Simulation summary

crystal  space group  system  functional  frequency below which phonons contribute 50% of κL [cm⁻¹]  frequency below which phonons contribute 90% of κL [cm⁻¹]
BaZn3Sn4O12  Im-3  at 600 K  r2SCAN meta-GGA  83  237
AgZnPO4 (silver zinc phosphate)  P2_1/c  at 300 K  r2SCAN meta-GGA  34  147
RuAsTe  P2_1/c  at 600 K  r2SCAN meta-GGA  80  163
CaTaO2N (calcium tantalum oxynitride)  Pmc2_1  at 300 K  r2SCAN meta-GGA  68  359
Mg2MnCr3S8  R-3m  at 600 K  r2SCAN meta-GGA  54  166
Mg2SnVO6  P1  at 600 K  r²SCAN+U  78  229
AgCrSnSe2S2  Imm2  at 600 K  r2SCAN meta-GGA  32  94
CdBr2 (cadmium bromide)  R-3m  at 300 K  r²SCAN+rVV10  36  83